At the rev-vdW-DF2//r2SCAN+rVV10 level, V(NEtMe)4 adsorbed on α-cristobalite SiO2(101) with 4.9 single silanols per nm² (coverage 0.61 × 10¹⁴ cm⁻², molecular state) (remark: the same calculation in r2SCAN+rVV10 missed its lab check) shows an adsorption energy, defined as E(adsorbate/surface) − E(surface) − E(free adsorbate) of -0.95 eV. According to HSE06-D3//r2SCAN+rVV10, SiH(NMe2)3 adsorbed on hydroxylated monoclinic HfO2(-111), with 2.3 terminal OH and 2.3 bridging OH per nm² (coverage 0.76 per nm², intact) (remark: not checked against measurements) has an adsorption energy, defined as E(adsorbate/surface) − E(surface) − E(free adsorbate) of -1.45 eV.